Formula & Space group & Case & Theory & Remark & Result \\
\hline
Hf$_3$ZrS$_2$Se$_6$ & - & neutral point defect v$_{\mathrm{Hf}}$ (site 1 of 3) in a sheet, 36-atom supercell, elemental reference states & MACE-MPA-0+D3(BJ) (machine-learned potential) & doubtful: the cell, or its vacuum, may be too small for this result & formation energy 6.66 eV \\
Ba$_3$LaTe$_4$ & Cmmm, #65 & point defect Ca$_{\mathrm{Ba}}$ (site 1 of 2), substituted fraction x = 1/12 & vdW-DF-cx & doubtful: it includes the strain energy of another functional's geometry & substitution energy 0.81 eV \\
La$_8$GeSe$_4$S$_3$ & R$\bar{3}$m, #166 & - & HSE06 hybrid DFT & - & formation energy -2.15 eV per atom \\
CsLaS$_2$ & R$\bar{3}$m, #166 & - & r2SCAN meta-GGA & - & calculated widest gap near the Fermi level 2.836 eV; calculated gap between filled and empty levels 2.836 eV \\